First-principles data

* alpha-aluminum oxide in R3̄c, #167, Hf_{Al}–Hf_{Al} complex, charge state 0, S = 1, approximately C_i symmetry: r²SCAN on HSE06 geometries (remark: the ground state is unsure) summed spin population Σρ(Al) 0.05 electrons, summed spin population Σρ(Hf) 1.38 electrons, summed spin population Σρ(O) 0.57 electrons
* wurtzite aluminum nitride, Y_{Al}–Zr_{Al} complex, q = 0, S = 1/2, approximate Cs symmetry: DD-PBE0 on HSE06 geometries summed spin population Σρ(Al) 0.13 electrons, summed spin population Σρ(N) 0.24 electrons, summed spin population Σρ(Y) 0.10 electrons, summed spin population Σρ(Zr) 0.53 electrons